Simulation summary

[r²SCAN molecular dynamics] bare Si0.5Ge0.5(100), with buckled dimers (p(2×2)), one impact of a neutral 50 eV Ar atom, incident along the normal, on a line that passes 0.68 Å from Ge 4.4 Å below the top and 1.25 Å from Si 5.8 Å below the top, slab at 0 K (remark: not checked against measurements; the slab is thin for this impact; one trajectory, not a mean): kinetic energy of the Ge ejected from the back = 10.50 eV, exit angle of the Ge ejected from the back (from the normal) = 14 degrees